At the r2SCAN level, Ti6Bi2P (P-62m) shows a near-Fermi-level density of states (DOS, window half-width ≈ 0.2 eV) of 0.870 states/eV per atom.

At the PBEsol level, the (100) surface plane of Y2Co2Zn (Immm) (6.1 Å film) shows a near-Fermi-level density of states (DOS, window half-width ≈ 0.2 eV) of 1.014 states/eV per atom.

According to r²SCAN+SOC, the (100) surface plane of Sc3Pd7 (C2/m) (21.1 Å film) has a near-Fermi-level density of states (DOS, window half-width ≈ 0.2 eV) of 0.344 states/eV per atom.

At the LDA level, the (100) surface plane of SrPd2GaSi (P4/nmm) (6.4 Å film) shows a near-Fermi-level density of states (DOS, window half-width ≈ 0.2 eV) of 0.553 states/eV per atom.

At the BLYP level, the (001) surface plane of VSn (I4/mmm) (14.8 Å film) shows a near-Fermi-level density of states (DOS, window half-width ≈ 0.2 eV) of 0.640 states/eV per atom.

According to r2SCAN, Ti2NbMo3 (Amm2) has a near-Fermi-level density of states (DOS, window half-width ≈ 0.2 eV) of 0.838 states/eV per atom.

At the LDA level, DyTl (Pm-3m) shows a near-Fermi-level density of states (DOS, window half-width ≈ 0.2 eV) of 5.863 states/eV per atom, an average electron speed at the Fermi level of 0.703 10⁵ m/s, a spin polarization near E_F of -87.57 % and a largest single-site spin moment (m_max) of 4.561 Bohr magnetons.

According to r2SCAN, a slab model of the (010) surface of Pd5Ag (about 12 Å thick, with Ni for the outermost Pd) has a near-Fermi-level density of states (DOS, window half-width ≈ 0.2 eV) of 0.783 states/eV per atom, a spin polarization near E_F of -43.26 % and a largest single-site spin moment (m_max) of 1.114 Bohr magnetons.

According to r²SCAN+rVV10, MoNi2Zn (P4/mmm) has a near-Fermi-level density of states (DOS, window half-width ≈ 0.2 eV) of 0.690 states/eV per atom and an average electron speed at the Fermi level of 3.670 10⁵ m/s.

At the r2SCAN level, the (10-10) surface plane of RuIr (P-3m1) (7.0 Å film) shows a near-Fermi-level density of states (DOS, window half-width ≈ 0.2 eV) of 1.152 states/eV per atom.

At the r2SCAN level, HfTi2C2N (I4mm) shows a near-Fermi-level density of states (DOS, window half-width ≈ 0.2 eV) of 0.242 states/eV per atom.

At the optB88-vdW level, the (10-10) surface of Ti3Ir2Ge3 (P-62m) (18.3 Å film) shows a near-Fermi-level density of states (DOS, window half-width ≈ 0.2 eV) of 0.782 states/eV per atom.

At the HSE06 level, the (100) surface plane of Zr2TiGe2 (P4/mbm) (10.4 Å film) shows a near-Fermi-level density of states (DOS, window half-width ≈ 0.2 eV) of 0.691 states/eV per atom.

At the BEEF-vdW level, the (001) surface of Co4InO8 (F-43m) (12.2 Å film) shows a near-Fermi-level density of states (DOS, window half-width ≈ 0.2 eV) of 0.701 states/eV per atom, a spin polarization near E_F of -64.60 % and a largest single-site spin moment (m_max) of 0.373 Bohr magnetons.

At the HSE06 level, the (001) surface plane of Nb2B3 (Cmcm) (9.3 Å film) shows a near-Fermi-level density of states (DOS, window half-width ≈ 0.2 eV) of 0.230 states/eV per atom.

At the r2SCAN level, the (111) surface plane of L12 TiAl3 (9.1 Å film) shows a near-Fermi-level density of states (DOS, window half-width ≈ 0.2 eV) of 0.369 states/eV per atom.

At the PBEsol level, the (110) surface plane of Ta8Nb (I4/mmm) (7.0 Å film) shows a near-Fermi-level density of states (DOS, window half-width ≈ 0.2 eV) of 1.409 states/eV per atom.

According to r²SCAN+D3(BJ), a 2D sheet of V3S2 (I4/mmm) (3 layers) has a near-Fermi-level density of states (DOS, window half-width ≈ 0.2 eV) of 0.605 states/eV per atom.

At the PBEsol level, the (001) surface of Mg5In2Sn2 (C2/m) (18.5 Å film) shows a near-Fermi-level density of states (DOS, window half-width ≈ 0.2 eV) of 0.380 states/eV per atom.

At the r²SCAN+D4 level, In2SbTe (P4/mmm) shows a near-Fermi-level density of states (DOS, window half-width ≈ 0.2 eV) of 0.304 states/eV per atom and an average electron speed at the Fermi level of 10.62 10⁵ m/s.

At the HSE06 level, the (110) surface plane of Hf5MoFe4 (P4/mmm) (8.8 Å film) shows a near-Fermi-level density of states (DOS, window half-width ≈ 0.2 eV) of 0.416 states/eV per atom, a spin polarization near E_F of -2.24 % and a largest single-site spin moment (m_max) of 2.757 Bohr magnetons.

At the r2SCAN level, MgPdGa (I4mm) shows a near-Fermi-level density of states (DOS, window half-width ≈ 0.2 eV) of 0.270 states/eV per atom and an average electron speed at the Fermi level of 8.940 10⁵ m/s.

According to MS0, SrAgCu2 (R3m) has a near-Fermi-level density of states (DOS, window half-width ≈ 0.2 eV) of 0.365 states/eV per atom and an average electron speed at the Fermi level of 7.068 10⁵ m/s.

According to PBEsol, L11-ordered AuCu has a near-Fermi-level density of states (DOS, window half-width ≈ 0.2 eV) of 0.310 states/eV per atom and an average electron speed at the Fermi level of 11.04 10⁵ m/s.